First-principles data

r²SCAN run on Al2 Co2 Fe1 Ir1 Mn2 in P-4m2 finished: interband ε_2 at 0.5 eV = 48, interband ε_2 at 0.75 eV = 34, interband ε_2 at 1 eV = 22, interband ε_2 at 1.25 eV = 20, interband ε_2 at 1.5 eV = 21, interband ε_2 at 2 eV = 23